Computed values

1. (10-10)-oriented CoCuSn2 surface (P-3m1), film 6.9 angstroms in thickness: GGA-PBEsol density of states within about 0.2 eV of the Fermi level 0.663 states/eV per atom
2. (100)-oriented tetragonal Heusler FeRh2Sb surface, film 6.1 angstroms in thickness: GGA-PBE density of states within about 0.2 eV of the Fermi level 0.920 states/eV per atom, spin polarisation near the Fermi level -15.66 %, largest spin moment on one atom 3.001 μB
3. (010)-oriented NiSi surface (Pmmn), film 14.7 angstroms in thickness: LDA density of states within about 0.2 eV of the Fermi level 0.332 states/eV per atom
4. α-Zr (P63/mmc), (10-10) surface, 8.3 Å film: GGA-PBE density of states within about 0.2 eV of the Fermi level 1.665 states/eV per atom